Task: estimate the DFT (r2SCAN) result for Ni14GaSn (P4/mmm).
Answer: minimum Ni–Ni interatomic distance 2.43 angstrom, minimum nickel–gallium bond distance d_min 2.52 angstrom and minimum nickel–tin bond distance d_min 2.52 angstrom

Task: estimate the r²SCAN+rVV10 result for La3BiN (P-1, No. 2).
Answer: minimum lanthanum–nitrogen bond distance d_min 2.50 angstrom and minimum lanthanum–bismuth bond distance d_min 3.26 angstrom

Q: What does DFT (r2SCAN) give for Sr2BiGaO5 (Cmc21, No. 36)?
A: The minimum gallium–oxygen bond distance d_min is 1.83 angstrom, the minimum bismuth–oxygen bond distance d_min is 2.18 angstrom and the minimum strontium–oxygen bond distance d_min is 2.44 angstrom.

Task: estimate the DFT (r2SCAN) result for Li3SrVN3 (R-3).
Answer: minimum vanadium–nitrogen bond distance d_min 1.78 angstrom, minimum lithium–nitrogen bond distance d_min 2.05 angstrom and minimum strontium–nitrogen bond distance d_min 2.65 angstrom

Q: What does r²SCAN+rVV10 give for K3YU2Se6 (C2/m)?
A: The minimum yttrium–selenium bond distance d_min is 2.90 angstrom, the minimum uranium–selenium bond distance d_min is 2.96 angstrom and the minimum potassium–selenium bond distance d_min is 3.27 angstrom.

Q: What does DFT (r2SCAN) give for Sr4AgAuN (Cmcm)?
A: The minimum strontium–nitrogen bond distance d_min is 2.57 angstrom, the minimum strontium–silver bond distance d_min is 3.19 angstrom and the minimum strontium–gold bond distance d_min is 3.21 angstrom.

Task: estimate the r²SCAN+U result for Tl2Pb2NpO6 (C2/m, No. 12).
Answer: minimum neptunium–oxygen bond distance d_min 1.99 angstrom, minimum lead–oxygen bond distance d_min 2.34 angstrom and minimum thallium–oxygen bond distance d_min 2.65 angstrom

Q: What does r²SCAN+rVV10 give for rubidium silver bismuth chloride (Rb2AgBiCl6) (I4/m, No. 87)?
A: The minimum silver–chlorine bond distance d_min is 2.65 angstrom, the minimum bismuth–chlorine bond distance d_min is 2.70 angstrom and the minimum rubidium–chlorine bond distance d_min is 3.34 angstrom.

Task: estimate the DFT (r2SCAN) result for RbZn2In2F7 (R32).
Answer: minimum zinc–fluorine bond distance d_min 1.89 angstrom, minimum indium–fluorine bond distance d_min 2.29 angstrom and minimum rubidium–fluorine bond distance d_min 2.89 angstrom

Q: What does r²SCAN+rVV10 give for RbAg2VBr8 (P-1)?
A: The minimum vanadium–bromine bond distance d_min is 2.40 angstrom, the minimum silver–bromine bond distance d_min is 2.66 angstrom and the minimum rubidium–bromine bond distance d_min is 3.38 angstrom.

Task: estimate the r²SCAN+U result for Ba2Cu2RhF12 (P-1).
Answer: minimum copper–fluorine bond distance d_min 1.86 angstrom, minimum rhodium–fluorine bond distance d_min 1.90 angstrom and minimum barium–fluorine bond distance d_min 2.70 angstrom

Q: What does DFT (r2SCAN) give for ScHf2B6 (P6/mmm, No. 191)?
A: The minimum B–B interatomic distance is 1.81 angstrom, the minimum scandium–boron bond distance d_min is 2.51 angstrom and the minimum hafnium–boron bond distance d_min is 2.52 angstrom.